Calculations on Co(CH2CHCH2)(CO)3 on CoSi2(111) with Si termination and an Cl precoverage of 8.1 per nm² (lateral cell area: 1.49 nm²) with RPBE//rev-vdW-DF2 (remark: the same calculation in rev-vdW-DF2 missed its lab check on clean surfaces; the surface itself rearranges) yield an adsorption energy ΔE_ads (exothermic negative) of 0.15 eV and a weakening of adsorption relative to the clean surface (positive if weaker) of -0.14 eV.
With r2SCAN+rVV10//rev-vdW-DF2, we obtain for MoOCl4 on Mo3Si(110) with Si termination and an Mo precoverage of 17.7 per nm² (lateral cell area: 1.35 nm²) (remark: the same calculation in rev-vdW-DF2 missed its lab check on clean surfaces; an adsorbed state may be short-lived; it may split as it lands) an adsorption energy ΔE_ads (exothermic negative) of -8.69 eV and a weakening of adsorption relative to the clean surface (positive if weaker) of -5.02 eV.
With r2SCAN+rVV10//rev-vdW-DF2, we obtain for Al(C2H5)2F/RuAl(110) with mixed Al/Ru termination (remark: the same calculation in rev-vdW-DF2 missed its lab check; the slab's lower magnetic state isn't used) an adsorption energy ΔE_ads (exothermic negative) of -2.36 eV and an E_f (vs. Al(s), CH4(g), HF(g), H2(g)) of -0.54 eV.
Calculations on Ta(NtBu)(NEt2)3 adsorbed on Ge(100)-(2×1), with one H on each dimer atom (coverage 0.39 per nm², intact) with HSE06-D3//r2SCAN+rVV10 (remark: not checked against measurements) yield an adsorbate binding energy E_b (more negative = stronger binding) of -1.03 eV.
Calculations on Ni(iPr-amd)2 adsorbed on Ni/Si-terminated NiSi(111) precovered with 7.8 Ni per nm² (1.54 nm² cell, iPr-amd: N,N'-diisopropylacetamidinate) with optB88-vdW//rev-vdW-DF2 (remark: the same calculation in rev-vdW-DF2 missed its lab check on clean surfaces; the surface itself rearranges; close to its periodic image, so may depend on the cell's size) yield an adsorption energy ΔE_ads (exothermic negative) of -4.55 eV.
Calculations on HCOOH on Ru(10-15) + 1.2 chd/nm² precoverage (1.69 nm² cell, chd: 1,3-cyclohexadiene) with rev-vdW-DF2 (remark: this method missed its lab check on clean surfaces) yield an adsorption energy ΔE_ads (exothermic negative) of -1.12 eV.
With rev-vdW-DF2//r2SCAN+rVV10, we obtain for SF6 adsorbed on bare β-Si3N4(0001) (coverage 0.67 per nm², intact) (remark: not checked against measurements; the surface is metastable, as it has a lower form; at best metastable, as a reacted form is lower in r2SCAN+rVV10) an adsorbate binding energy E_b (more negative = stronger binding) of -0.27 eV.
With r2SCAN+rVV10//rev-vdW-DF2, we obtain for adsorbed SiHCl3 on the Si-terminated (111) surface of NiSi2 at a preadsorbed Si coverage of 15.6 atoms nm⁻² (lateral cell area: 1.15 nm²) (remark: the same calculation in rev-vdW-DF2 missed its lab check on clean surfaces) an adsorption energy ΔE_ads (exothermic negative) of -0.36 eV and a weakening of adsorption relative to the clean surface (positive if weaker) of 0.05 eV.
With optB88-vdW//rev-vdW-DF2, we obtain for Mo(CH2CHCH2)Cp(CO)2 adsorbed on Mo(321) precovered with 1.8 (Cp) per nm² (1.67 nm² cell) (remark: the same calculation in rev-vdW-DF2 missed its lab check on clean surfaces; an adsorbate's ring lies on the surface, and has nearly left its metal; it may split as it lands) an adsorption energy ΔE_ads (exothermic negative) of -4.78 eV.
Calculations on WO2Cl2 on tetragonal WSi2(112), Si-terminated, precovered with N(CH3)2 (4.0 nm⁻²) (lateral cell area: 1.24 nm²) with optB88-vdW//rev-vdW-DF2 (remark: the same calculation in rev-vdW-DF2 missed its lab check on clean surfaces; the surface itself rearranges; the layer rearranges into a higher form than its reference, and a lower one may exist) yield an adsorption energy ΔE_ads (exothermic negative) of -1.62 eV.
With rev-vdW-DF2, we obtain for NiCp(NO) adsorbed on Al-terminated Ni2Al3(10-11) (remark: this method missed its lab check; some starts fell apart, so it may be short-lived) an adsorption energy ΔE_ads (exothermic negative) of -3.24 eV and a formation energy relative to Ni(s), CH4(g), NH3(g), H2O(g) and H2(g) of 5.95 eV.
With optB88-vdW//rev-vdW-DF2, we obtain for Cl adatom on mixed-terminated (Ru/Si) CsCl-type RuSi(110) in the presence of 13.4 adsorbed O per nm² (lateral cell area: 0.97 nm²) (remark: the same calculation in rev-vdW-DF2 missed its lab check on clean surfaces; the surface itself rearranges; the layer rearranges into a higher form than its reference, and a lower one may exist; an adsorbed state may be short-lived; the layer has a lower arrangement that the search missed; may include a further rebuilding of the surface) an adsorption energy ΔE_ads (exothermic negative) of -2.96 eV and a weakening of adsorption relative to the clean surface (positive if weaker) of 0.03 eV.
With optB88-vdW//rev-vdW-DF2, we obtain for Al(N(CH3)2)Cl2 adsorbed on Al/Cu-terminated η2-CuAl(001) (axes b < c < a) (remark: the same calculation in rev-vdW-DF2 missed its lab check) an adsorption energy ΔE_ads (exothermic negative) of -2.74 eV and a formation energy relative to Al(s), CH4(g), NH3(g), HCl(g) and H2(g) of -3.58 eV.
Calculations on Cu(hfac)(cod) adsorbed on Al-terminated θ-CuAl2(001) precovered with 3.8 CH3 per nm² (1.83 nm² cell, cod: 1,5-cyclooctadiene, hfac: hexafluoroacetylacetonate) with rev-vdW-DF2 (remark: this method missed its lab check on clean surfaces; the surface itself rearranges; a bond is so stretched that an adsorbate may be little more than its pieces; an adsorbed state may be short-lived; it may split as it lands; the search may have missed a lower arrangement of the layer) yield an adsorption energy ΔE_ads (exothermic negative) of -3.36 eV.
Calculations on W(CO)6 adsorbed on fluorinated β-Ga2O3(010), with 2.9 terminal F and 8.7 bridging F per nm² (coverage 0.73 per nm², intact) with rev-vdW-DF2//r2SCAN+rVV10 (remark: not checked against measurements; the surface is metastable, as it has a lower form) yield an adsorbate binding energy E_b (more negative = stronger binding) of -0.74 eV.
With RPBE//rev-vdW-DF2, we obtain for atomic I adsorbed on Si-terminated C54-TiSi2(111) precovered with 3.9 (Cp) per nm² (lateral cell area: 1.82 nm²) (remark: the same calculation in rev-vdW-DF2 missed its lab check on clean surfaces; the surface itself rearranges; the layer has a lower arrangement that the search missed) an adsorption energy ΔE_ads (exothermic negative) of -1.48 eV.
Calculations on SiH4 adsorbed on Ir(111) with an Cl precoverage of 7.8 nm⁻² (lateral cell area: 1.03 nm²) with RPBE//rev-vdW-DF2 (remark: the same calculation in rev-vdW-DF2 missed its lab check on clean surfaces; a pose with a barely broken bond is lower; an adsorbed state may be short-lived; only a state on top of the layer, and a chemisorbed one may have been missed; it may split as it lands; the search may have missed a lower arrangement of the layer) yield an adsorption energy ΔE_ads (exothermic negative) of 0.10 eV.
With ωB97M-V//r2SCAN+rVV10, we obtain for Hf(NEtMe)4 adsorbed on chlorinated monoclinic HfO2(-111), with 2.3 terminal Cl and 6.9 bridging Cl per nm² (coverage 0.76 per nm², intact) (remark: not checked against measurements) an adsorbate binding energy E_b (more negative = stronger binding) of -1.01 eV.
With r2SCAN+rVV10//rev-vdW-DF2, we obtain for Al(N(CH3)2)3 adsorbed on Al/Ni-terminated NiAl(110) precovered with 1.2 iPr-dad per nm² (1.64 nm² cell, iPr-dad: 1,4-diisopropyl-1,4-diazabutadiene) (remark: the same calculation in rev-vdW-DF2 missed its lab check on clean surfaces) an adsorption energy ΔE_ads (exothermic negative) of -2.41 eV and a weakening of adsorption relative to the clean surface (positive if weaker) of 0.35 eV.
With HSE06-D3//r2SCAN+rVV10, we obtain for CO adsorbed on α-cristobalite SiO2(101) with 4.9 OCH3 per nm² (coverage 0.61 per nm², intact) (remark: not checked against measurements; at best metastable, as a reacted form is lower in r2SCAN+rVV10) an adsorbate binding energy E_b (more negative = stronger binding) of -0.11 eV.
Calculations on Al(111) with adsorbed CO2 and no other surface species or termination layer (non-dissociative adsorption, θ = 0.91 nm⁻²) with vdW-DF2 (remark: the same calculation in r2SCAN+rVV10 missed its lab check; the slab relaxes otherwise than in r2SCAN+rVV10; at best metastable, as a reacted form is lower in r2SCAN+rVV10) yield an adsorbate binding energy E_b (more negative = stronger binding) of -0.73 eV.
Calculations on CHCCHCCO adsorbed on Rh(100) with r2SCAN+rVV10//rev-vdW-DF2 (remark: the same calculation in rev-vdW-DF2 missed its lab check) yield an adsorption energy ΔE_ads (exothermic negative) of -6.51 eV and an energy of formation from CH4(g), H2O(g) and H2(g) of 5.75 eV.
Calculations on CH4 on GaAs(100)-(2×2) terminated by As-S dimers (non-dissociative adsorption, θ = 0.78 nm⁻²) with ωB97M-V//r2SCAN+rVV10 (remark: not checked against measurements) yield an adsorbate binding energy E_b (more negative = stronger binding) of -0.24 eV.
Calculations on Si2Cl6 on Co/Si-terminated CoSi(100) + 0.6 iPr-dad/nm² precoverage (1.56 nm² cell, iPr-dad: 1,4-diisopropyl-1,4-diazabutadiene) with optB88-vdW//rev-vdW-DF2 (remark: the same calculation in rev-vdW-DF2 missed its lab check on clean surfaces; an adsorbed state may be short-lived) yield an adsorption energy ΔE_ads (exothermic negative) of -1.80 eV.